DFT results

According to DFT-LDA, Ba2C (R-3m) has a calculated energy gap of 0.00 eV.
According to GGA-PBEsol, rhombohedral MgZn4Te5 (R3m) has a theoretical density of 5.303 g/cm³, an average nearest-neighbor distance ⟨dNN⟩ of 2.639 angstrom, an a-axis lattice constant of 4.332 angstrom, a c-axis lattice parameter of 53.40 angstrom and a Te-site bond length averaged over the 4 nearest neighbours of 2.660 angstrom.